[BLYP] MnFePtNi (space group Pmmm), at 1.5 GPa: density of states within about 0.4 eV of the Fermi level = 0.866 states/eV per atom, largest spin moment on one atom = 3.190 μB
[SevenNet-l3i5 (machine-learned potential)] wolframite-type gallium tantalate: volume = 11 Å³ per atom
[HSE06+D3(BJ)] As4Se2S3 (space group C2/c), -3.6% uniaxial strain along [100], other dimensions held: computed smallest direct gap = 1.387 eV, hole mass (harmonic mean over directions) = 0.378 m_e, median energy of the optical transitions = 4.534 eV
[rev-vdW-DF2] SnGe5N8 (space group F-43m): hole mass (harmonic mean over directions) = 0.982 m_e
[BEEF-vdW] Co4Ag3 (space group R-3m): magnetic moment = 1.0 μB per atom
[DFT-PBEsol] Zr3ReAl3Si2 (space group #189): volume = 17 Å³ per atom
[DFT-r2SCAN] Ti5Al11 (space group P4mm), +1.2% uniaxial strain along [110]: mean transverse strain = -0.221 %
[MS1] Sc2BiSe (space group R3m): volume = 24 Å³ per atom
[DFT-PBEsol] Ga5N4P (space group #119): density of states within about 0.2 eV of the Fermi level = 0.050 states/eV per atom
[PET-MAD-S 1.6 (machine-learned potential)] Nb2V2Pt (space group #6), Pm configuration, 55% heteroatomic pairs: formation energy = -0.2 eV per atom
[DFT-PBEsol] Sr3Fe2O4Cl2 (space group #139): bulk modulus = 69 GPa
[DFT-r2SCAN] Cu8FeCo (space group #65): formation energy = 0.1 eV per atom